Simulation summary

Calculations on a cubic ZrO2 (111) slab model (space group P-43m, 5 cation layers, no substrate) (with 4 H2O taken up on each face per 45 Å² cell) with LDA on r2SCAN+rVV10 geometries (remark: not checked against measurements; the film left that phase as it relaxed, and what it became depends on the search; some molecules are loosely bound and turn easily; sensitive to the arrangement of H) yield a magnitude of the difference between its faces' vacuum levels of 0.46 eV. Calculations on an unsupported (001) nanosheet comprising 6 cationic layers of t-HfO2 (P42/nmc) (indexed on a 3.6 × 3.6 × 5.2 Å cell, with 1 × (O replaced by NH) on each face per 25 Å² cell) with HSE06 on r2SCAN+rVV10 geometries (remark: not checked against measurements; it may have no barrier to the lower form; sensitive to the arrangement of H; only metastable) yield a magnitude of the difference between its faces' vacuum levels of 0.00 eV and a change in ionisation energy from the bare film (from the bulk band edge, mean of both faces) of -1.03 eV. With HSE06 on r2SCAN+rVV10 geometries, we obtain for an isolated slab with 6 metal-atom layers built from bulk P21/c Hf0.5Zr0.5O2 in the (010) orientation (Hf and Zr in alternate planes, with 2 HCl taken up on each face per 27 Å² cell) (remark: not checked against measurements; sensitive to the arrangement of H) a magnitude of the difference between its faces' vacuum levels of 0.02 eV and a change in ionisation energy from the bare film (from the bulk band edge, mean of both faces) of 0.31 eV.